DFT results

At the r2SCAN+D3(BJ) level, a neutral missing S atom (VS) (site 5 of 9) in Hf₄ZrS₉Te (P3m1) (45-atom cell) shows a density of states within about 0.4 eV of the Fermi level of 0.282 states/eV per atom.

At the r²SCAN level, a substitutional Hf impurity at the Ta site (HfTa) (12-fold site) in Ta₃B₂ (P4/mbm) (1 in 24) shows a lattice constant a of 6.192 Å, a lattice constant c of 3.292 Å, a mean distance from the doped site to its 12 nearest neighbours of 2.735 Å and a change in volume per atom of 0.505 %.

According to HSE06, Se substituting for As (site 4 of 5) in In7GaAs5Sb3 (Pm) (1 in 10) has a calculated gap between filled and empty levels of 0.000 eV.

At the WC level, the (0 1 0) ordered Mg₀.₅Zn₀.₅Se surface (Pmc2₁) (21.3 Å film) shows an ionization potential of 5.9 eV.

According to HSE06, Au substituting for Ag in AgCu4Al3 (Pmma) (1 in 4) has a density of states within about 0.4 eV of the Fermi level of 0.195 states/eV per atom.

At the r2SCAN-L level, CaRuIrSi₂ (I-4m2) shows a density of states within about 0.4 eV of the Fermi level of 0.410 states/eV per atom.

According to WC, the (11-20) surface of Sr2CuGa (R3m) (8.7 Å film) (remark: doubtful: it includes the strain energy of another functional's geometry) has a surface energy of 0.8 J/m².

According to PBEsol, vesignieite BaH₂Cu₃V₂O₁₀ (C2/m) (remark: not the ground state; doubtful: two programs disagree under PBEsol) has a density of states within about 0.4 eV of the Fermi level of 0.260 states/eV per atom and a spin polarisation near the Fermi level of -44.56 %.

At the PET-MAD-S 1.6 (machine-learned potential) level, the (1 0 0) Pt₄ZnAl₃ surface (I4/mmm) (10.0 Å film) shows a surface energy of 1.5 J/m².

At the HSE06 level, a substitutional In impurity at the Ga site (InGa) in Mg₂Rh₅GaB₂ (P4/mbm) (1 in 4) shows a density of states within about 0.4 eV of the Fermi level of 0.216 states/eV per atom.

According to MGGAC, Cr substituting for Al in MoSi2-type Au2Al (I4/mmm) (1 in 9) has a density of states within about 0.4 eV of the Fermi level of 0.267 states/eV per atom, a spin polarisation near the Fermi level of 11.03 %, a net spin moment of the cell of 3.577 μB and a largest spin moment on one atom of 3.726 μB.

At the r²SCAN level, MoGe₅N₈ (Pm) (middle pair) shows a largest spin moment on one atom of 1.634 μB and an interaction energy of the pair (negative for attraction) of -0.354 eV.